First-principles data

With r2SCAN+rVV10, we obtain for Y-doped wurtzite AlN with Y on 16.7% of cation sites ((0001)-oriented film at -1% epitaxial strain, biaxial, one Al₄₀Y₈N₄₈ special quasirandom structure, uniform switching through the hexagonal layered (h-BN-type) phase) (remark: not checked against measurements) an activation barrier for ferroelectric switching of 466.0 meV per formula unit and an energy of the polarization-reversed state with respect to the starting state, for a fixed dopant arrangement of 6.4 meV per formula unit.

With HSE06 on r2SCAN+rVV10 geometries, we obtain for polar orthorhombic (Pca21) ZrO2 with In on 6.25% of the cation sites and Nb on 6.25% of the cation sites (stress-free, one quasi-random Zr28In2Nb2O64 cell, uniform polarization reversal through the tetragonal structure) (remark: not checked against measurements) an activation barrier for ferroelectric switching of 34.9 meV per formula unit.